When an O-site vacancy paired with a substitutional N impurity at the O site in baddeleyite (ZrO2) (charge 0, spin 1/2, on the O site with 4 Zr at a mean 2.21 Å and the O site with 3 Zr at a mean 2.09 Å, about C1 symmetry, nucleus: Zr with 7 O at 2.06 to 2.28 Å, 3.39 Å from the atom with the most spin) is calculated with DFT-HSE06 (remark: not checked against measurements), the quadrupolar coupling constant of ⁹¹Zr is -26.4 MHz and the η_EFG is 0.28.
We ran PBEsol on HSE06 geometries on interstitial H paired with an O-site vacancy in HfZrO4 (Pc) (polar orthorhombic phase, Hf and Zr in alternate (001) planes, charge -2, spin 1/2, on the O site with 1 Hf and 2 Zr at a mean 2.11 Å, about C1 symmetry, nucleus: Zr with 1 H at 1.99 Å and 6 O at 2.12 to 2.48 Å, with the most spin) (remark: not checked against measurements) and found that its quadrupolar coupling constant of ⁹¹Zr is 20.1 MHz.